With DD-r²SCANH, we obtain for cubic Na$_{2}$PdH$_{6}$ (Fm$\bar{3}$m) (+3% axial strain along [001] at fixed cross-section) a calculated energy gap of 5.1 eV. Calculations on tetragonal ScAuAg$_{2}$ (I4/mmm) with HSE yield an enthalpy of formation of -0.4 eV atom⁻¹. Calculations on Ag2Au2SnPbO4 (C2) with TM yield a volume of 17 Å³/atom. Calculations on orthorhombic La$_{5}$YSnSiC$_{2}$ (Immm) with GGA-PBEsol yield a bulk modulus B of 70 GPa. With LDA, we obtain for tetragonal AgPN$_{2}$ (I$\bar{4}$2d) a lowest optical phonon frequency at Γ (imaginary shown as negative) of 98.75 cm-1, a direction-averaged optical dielectric constant of 6.111, an isotropically averaged refractive index n(λ → ∞) of 2.472 and a birefringence Δn (n$_{e}$ − n$_{o}$) of -0.068. With PBE0, we obtain for Ba2CrSbO6 (Fm-3m) (-0.75% biaxial strain in the (111) plane) a largest on-site spin moment of 2.609 μ_B, an elastic strain energy of 1.696 meV per atom and a mean in-plane stress σ$_{∥}$ (positive = tensile) of -2.820 GPa. Calculations on hexagonal SrRh$_{3}$Zn$_{2}$ (P6/mmm) with GGA-PBEsol yield a mean density of states in a window of roughly ±0.2 eV centred on E$_{F}$ of 1.093 states/eV per atom, an isotropic shear modulus μ (Hill approximation) of 55.64 GPa, a Hill Young's modulus E$_{H}$ of 146.4 GPa, a stiffness matrix element C11 of 188.5 GPa, a stiffness matrix element C12 of 99.73 GPa and a stiffness matrix element C13 of 92.87 GPa. With MS1, we obtain for tetragonal Sr$_{5}$Mg (P4/mmm) a calculated energy gap of 0.0 eV. With vdW-DF, we obtain for PSeCl (R3m) a volume of 25 Å³/atom. With r²SCAN, we obtain for cubic Be$_{3}$ZnSe$_{4}$ (P$\bar{4}$3m) (at p = 10 GPa) a static dielectric constant of 8. With Tersoff (force field), we obtain for zinc-blende Si$_{0.5}$Ge$_{0.5}$ (+1.2% (111) biaxial strain) a volume of 22 Å³/atom. Calculations on hexagonal SrAg$_{5}$ (P6/mmm) (-3% (11$\bar{2}$0) biaxial strain) with HSE (remark: without LO-TO splitting) yield an ω$_{max}$(Γ) of 190 cm-1.